Calculated properties

| formula | symmetry | case | functional | remark | result |
|---|---|---|---|---|---|
| GaN(10-10), with one NH2 on each top Ga and one H on each top N, after replacing 1.0 NH2 per nm² by F | - | 0.99 nm² cell | r2SCAN+rVV10 | - | surface-modification-induced change in vacuum level relative to the electrostatic potential at the slab center 0.30 eV |
| the gas-phase ligand exchange Mo(CH3)3Cl2 + Al(CH3)3 → Mo(CH3)4Cl + Al(CH3)2Cl | - | - | ωB97X-D3(BJ) | - | length of the first reactant's molybdenum–chlorine bond undergoing reaction 2.30 Å; Mo-Cl Mayer BO (reacting bond, reactant 1) 1.14; Mo partial charge in the first reactant (Hirshfeld scheme) 0.69 e; internuclear distance of the reacting Al–C bond in the second reactant 1.96 Å; Mayer bond order of the reacting Al-C bond in the second reactant 1.05; net atomic charge of Al in the second reactant from Hirshfeld analysis 0.59 e |
| Nb2N (niobium subnitride) | P-31m, #162 | Cd diffusion via vacancies, on Nb's site, paired with a vacancy of Nb | r²SCAN | - | Bader charge of Cd in the lowest-energy configuration 0.15 e; local magnetic moment on Cd in the most stable configuration 0 μ_B; relaxation volume in the lowest-energy state -1.0 Å^3; shortest Cd-N distance in the lowest-energy state 2.35 Å; shortest Cd-Nb distance in the lowest-energy state 2.88 Å |
| a single W adatom on Cu(100) with a quarter monolayer of C | - | - | transition-state theory on RPBE with r2SCAN+rVV10's prefactor | not checked against measurements; a lower site may have been missed; the adatom is metastable, as it's lower once it enters or rearranges the surface; functionals disagree on its spin; the added element's arrangement is assumed | hopping rate per path in the easiest direction at 25 °C 22 s⁻¹; hopping rate per path in the easiest direction at 100 °C 3700 s⁻¹; hopping rate per path in the easiest direction at 250 °C 1.3e+06 s⁻¹; hopping rate per path in the easiest direction at 400 °C 3.2e+07 s⁻¹ |